crystal & space group & system & experimental value & method & result \\
\hline
ScCoFeGe$_2$ & I$\bar{4}$m2 & (001)-plane biaxial strain: -1.5% & - & DFT-LDA & density of states within about 0.2 eV of the Fermi energy 0.719 states/eV per atom; energy relative to the unstrained structure 5.225 meV atom⁻¹; mean in-plane stress (negative in compression) -3.422 GPa \\
MgCuO2 & Cmme & +1.5% axial strain in the [010] direction & - & r²SCAN & density of states within about 0.2 eV of the Fermi energy 0.256 states/eV per atom; energy relative to the unstrained structure 1.398 meV atom⁻¹; uniaxial stress (+ tensile, − compressive) 3.069 GPa \\
hexagonal Mn$_3$Ge & P6$_3$/mmc & ε_[0001] = -2.25%, uniaxial & unstrained Mn3Ge (D0_19, P63/mmc): ordered moment = 2.4 μB (for Mn, 77 K, composition Mn3.4Ge) & HISS & density of states within about 0.2 eV of the Fermi energy 0.445 states/eV per atom; spin polarization P close to the Fermi level -54.61 %; max. atomic spin moment m$_s$ 4.405 Bohr magnetons \\
MgHf$_3$N$_4$ & Pm$\bar{3}$m & - & - & DFT-LDA & density of states within about 0.2 eV of the Fermi energy 0.154 states/eV per atom \\